| crystal | case | functional | length of the defect's H-C bond [angstrom] |
|---|---|---|---|
| cubic boron nitride | nearest-neighbor C_B–H_i pair, defect charge -2, near-Cs geometry, strictly C1 | HSE06 at r2SCAN's lattice | 1.032 |